## SrMg2N2 (0001) (P-3m1)/B6As (0001) (R-3m) heterojunction
r2SCAN+rVV10 with HSE06 band edges results
valence band offset of the film with respect to the substrate: 0.50 eV
conduction band offset of the film with respect to the substrate: 0.05 eV

## BaS3 (101) (P-42_1m)/InSe (0001) (P-6m2) heterojunction
r2SCAN+rVV10 with HSE06 band edges results
valence band offset of the film with respect to the substrate: 0.47 eV
conduction band offset of the film with respect to the substrate: 1.82 eV

## HfSe3 (001) (P2_1/m)/CaGe2O5 (10-1) (P-1) heterojunction
r2SCAN+rVV10 with HSE06 band edges results
valence band offset of the film with respect to the substrate: 1.03 eV
conduction band offset of the film with respect to the substrate: -2.81 eV

## Cs2PtC2 (10-10) (P-3m1)/GeS (001) (Pnma) heterojunction
r2SCAN+rVV10 with HSE06 band edges results
valence band offset of the film with respect to the substrate: 0.63 eV
conduction band offset of the film with respect to the substrate: 0.46 eV

## YAlO3 (100) (Pnma)/LiTa3O8 (110) (C2/c) heterojunction
r2SCAN+rVV10 with HSE06 band edges results
valence band offset of the film with respect to the substrate: 0.71 eV
conduction band offset of the film with respect to the substrate: 3.16 eV

## InAs (111)A (F-43m)/Ag2BaS2 (0001) (P-3m1) heterojunction
r2SCAN+rVV10 with HSE06 band edges results
valence band offset of the film with respect to the substrate: 0.90 eV
conduction band offset of the film with respect to the substrate: -0.79 eV

## CdS (100) (F-43m)/CuI (100) (F-43m) heterojunction, fit 2
r2SCAN+rVV10 with HSE06 band edges results
remark: not checked against measurements
valence band offset of the film with respect to the substrate: -1.56 eV
conduction band offset of the film with respect to the substrate: -2.00 eV

## MgGeAs2 (001) (I-42d)/Ag3AsS3 (11-20) (R3c) heterojunction
r2SCAN+rVV10 with HSE06 band edges results
valence band offset of the film with respect to the substrate: -0.01 eV
conduction band offset of the film with respect to the substrate: -0.27 eV